## KTlO2 in R3m
r²SCAN results
unit-cell edge length a: 3.424 Å
c-axis lattice parameter: 18.81 Å
theoretical density: 7.187 g/cc
⟨d_NN⟩: 2.418 Å

## Al3PAs2 in Imm2, under 8 GPa pressure
r²SCAN results
calculated min. direct gap: 1.782 eV

## C2ZnN2S2 in P21/c
MACE-MPA-0+D3(BJ) (machine-learned potential) results
remark: without LO-TO splitting
highest Γ-point phonon frequency: 2144 1/cm

## Ta2WMo in P4/mmm
LAK results
mean atomic volume: 17.4 Å³ per atom

## Ta2NiIrPt2Zn2 in C222, (001) plane strained biaxially by -1.6%
r²SCAN+rVV10 results
mean atomic volume: 14.2 Å³ per atom

## Sn3Si5 in R3m
LAK results
N(E) within ~0.2 eV of E_F: 0.137 states/eV per atom

## RbLiZnSe2 in I-4m2
r²SCAN results
theoretical density: 4.300 g/cc
⟨d_NN⟩: 2.738 Å
unit-cell edge length a: 4.149 Å
c-axis lattice parameter: 14.17 Å
mean distance between the selenium site and the 4 closest atoms: 2.519 Å

## Hg2Pd3 in C2/m
MACE-MPA-0 (machine-learned potential) results
mean atomic volume: 17.6 Å³ per atom

## cubic calcium metasilicate perovskite
LDA results
formation energy from the elements: -3.34 eV/atom
measured: CaSiO3 (wollastonite, P-1): formation enthalpy -1630 kJ/mol (298 K)

## Sr3NF3 in Pm-3m
optPBE-vdW results
calculated band gap: 1.01 eV

## CaPdGa2Si in I4mm
PET-OMat-S (machine-learned potential) results
elastic constant C44: 34.84 GPa
Voigt-Reuss-Hill Poisson ratio ν_VRH: 0.323
longitudinal sound velocity v_l (polycrystalline): 4.548 km s⁻¹
transverse sound velocity v_t of the polycrystalline aggregate: 2.325 km s⁻¹
Θ_D (elastic): 290.0 K

## NiSe6Br2 in P-1, using the PdSe6Br2 cell parameters
HSE results
calculated band gap: 1.80 eV